{"compound": "Ge vacancy (V_Ge) near the interface of a coherent Si0.5Ge0.5 film on Si(001)", "system": "3.5 Å deep in Si0.5Ge0.5 from interface 1, site coordinated by 2 Ge and 2 Si", "method": "r2SCAN", "remark": "one site in one model; the same calculation in HSE06 missed its lab check", "Et − Ev (-1/-2), Si0.5Ge0.5 [eV]": 0.20}